Calculated properties

Calculations on the band of the symmetric C-H stretch of CH3 bonded to N (6 modes per cell) at the reacting site after the step O-H* + HfCp(NMe2)3 → O-Hf(NMe2)3* + CpH on OH-terminated α-cristobalite SiO2(101) with 4.9 single Si-OH groups per nm² (cell area 1.6 nm²) with r2SCAN+rVV10 (remark: such values missed their lab check in r2SCAN+rVV10; the product may have lower forms) yield an intensity-weighted harmonic frequency ΣI_iω_i/ΣI_i of 2940 cm-1, a fundamental frequency in the Morse oscillator model of 2807 cm-1 and a ν̃_harm with H replaced by ²H of 2113 cm-1.